{"formula": "O-site vacancy in amorphous quaternary In–Ga–Zn–O, In:Ga:Zn = 2:1:1", "case": "S7 (171-atom structural model)", "xc": "HISS + transition-state theory with r2SCAN prefactors", "remark": "a learned potential made the glass; not checked against measurements; the highest saddle's energy is only estimated; corrected for the glass's own relaxation", "Ea of defect diffusion in charge state +2, 100–400 °C [eV]": 1.34, "log₁₀(D₀ / cm² s⁻¹) for charge state +2, 100–400 °C": -1.6}
{"formula": "interstitial H in a-InGaZnO₄ at a reduced density of 5.53 g/cm³", "case": "S1 (168-atom structural model)", "xc": "HSE06 + transition-state theory with r2SCAN prefactors", "remark": "a learned potential made the glass; the activation energy is too high, to judge by measurements", "Ea of defect diffusion in charge state +1, 100–400 °C [eV]": 1.15, "log₁₀(D₀ / cm² s⁻¹) for charge state +1, 100–400 °C": -1.0}